Hg8Zn4Se6TeS5 in Cm was studied in hybrid DFT (HSE06) (remark: doubtful: it includes the strain energy of another functional's geometry), where its ΔH_mix relative to Hg4Zn2Se3Te3 (P3m1) and Hg4Zn2Se3S3 (P3m1) equals 6.906 meV atom⁻¹.